With r2SCAN, we obtain for La₃Cu₄Ge₂ [C2/m, #12] an interband imaginary permittivity ε″ at 0.5 eV of 38, an interband imaginary permittivity ε″ at 0.75 eV of 31, an interband imaginary permittivity ε″ at 1 eV of 34, an interband imaginary permittivity ε″ at 1.25 eV of 31, an interband imaginary permittivity ε″ at 1.5 eV of 26 and an interband imaginary permittivity ε″ at 2 eV of 13.
Calculations on ZnCr₂VO₆ [P1, #1] with r2SCAN+U shifted to the HSE06 gap yield a static refractive index n(0) of 2.30, an electronic part of the relative permittivity (ε_el) of 5.28, an index of refraction at 589 nm of 2.41, an optical anisotropy Δn in the long-wavelength limit of 0.119, a 589 nm birefringence of 0.143 and a photon energy at which the direct absorption coefficient reaches 1 μm⁻¹ of 2.64 eV.
Calculations on Sr2Pd6P3 [P-62m] with r2SCAN yield a heat of formation of -0.82 eV/atom.
Calculations on Pd₁₂Zn₃In [P4/mmm, #123] with r2SCAN yield a real part of the relative permittivity at 633 nm of -8.6 and an absorptive part ε_2 of the complex permittivity for 633 nm light of 22.
With r2SCAN, we obtain for Ca₃Mg₇Sn₄ [C2/m, #12] an intensity reflection coefficient at 450 nm of 60 %, an intensity reflection coefficient at 550 nm of 55 %, an intensity reflection coefficient at 633 nm of 55 % and an intensity reflection coefficient at 650 nm of 55 %.
Calculations on Ba₂CuAuP₂ [P6̄m2, #187] with r2SCAN+rVV10 yield an intensity reflection coefficient at 450 nm of 37 %, an intensity reflection coefficient at 550 nm of 44 %, an intensity reflection coefficient at 633 nm of 41 % and an intensity reflection coefficient at 650 nm of 40 %.
With r2SCAN, we obtain for UOs2 [P63/mmc] an average interband ε₂ between 800 and 2500 nm of 70.
With r2SCAN+rVV10, we obtain for Ba₄AgGaS₆ [P2₁/c, #14] an average Bader volume per Ag atom of 21.0 Å^3, an average Bader volume per Ba atom of 26.6 Å^3, an average Bader volume per Ga atom of 12.3 Å^3 and an average Bader volume per S atom of 30.8 Å^3.
With r2SCAN, we obtain for NbAu₄Zn₃ [P4/mmm, #123] an interband imaginary permittivity ε″ at 3 eV of 13 and an interband imaginary permittivity ε″ at 5 eV of 5.2.
With r2SCAN, we obtain for Hf2ZrIrAu2Al3 [Amm2] a 11 component of the elastic stiffness tensor in Voigt notation of 240 GPa, a 12 component of the elastic stiffness tensor in Voigt notation of 124 GPa, a 13 component of the elastic stiffness tensor in Voigt notation of 128 GPa, a 22 component of the elastic stiffness tensor in Voigt notation of 242 GPa, a 23 component of the elastic stiffness tensor in Voigt notation of 103 GPa and a 33 component of the elastic stiffness tensor in Voigt notation of 242 GPa.
Calculations on Ba₂SrWO₆ [I4/m, #87] with r2SCAN+SOC yield a r2SCAN band gap with spin-orbit coupling of 3.37 eV.
Calculations on ScTi₂Zn₉ [R3̄m, #166] with r2SCAN yield a Drude plasma energy ħΩ_p of 3.71 eV, an rms Fermi velocity ⟨v_F²⟩^(1/2) of 4.92 ×10⁵ m/s, a ρ_0 × λ of 18.6 ×10⁻¹⁶ Ω m², a minimum plasma energy ħω_p of 3.62 eV, a maximum Drude plasma frequency of 3.76 eV and a ρλ product along the best axis of 18.2 ×10⁻¹⁶ Ω m².
With r2SCAN, we obtain for Hf₂ZrInC [P4/mmm, #123] a lightness in the CIE L*a*b* color space of 74, an a* of 1, a b* of -11 and a chroma in the CIE L*a*b* colour space of 11.
Calculations on CuMnGaSe₃ [Cm, #8] with r2SCAN shifted to the HSE06 gap yield a calculated E_onset − E_g of 0.12 eV, a photon energy at which the direct absorption coefficient reaches 10 μm⁻¹ of 2.43 eV, a direct absorption coefficient at 589 nm of 5.6 per μm and an ideal PCE at 0.5 μm absorber thickness (direct transitions only) of 28.0 %.
Calculations on Fe14IrGa [Cmmm] with r2SCAN yield a main component V_zz of the EFG tensor at Ga of 2.12 ×10²¹ V/m², an asymmetry parameter of the electric field gradient at Ga of 0.42, a magnitude of C_Q(Ga) of 8.77 MHz and a highest nuclear quadrupole resonance frequency of gallium of 4.51 MHz.
Calculations on C₁₆H₂₁BrO [P2₁, #4] with r2SCAN+rVV10 yield a m*_h,b of 1.8 mₑ and an effective hole mass along a direction 16° from the a axis of 31 mₑ.